{"compound": "LaYGaGe", "space_group": "Amm2", "method": "r²SCAN", "average net Bader charge per La atom [e]": 1.24, "average net Bader charge per Y atom [e]": 1.54, "average net Bader charge per Ga atom [e]": -1.14, "average net Bader charge per Ge atom [e]": -1.64}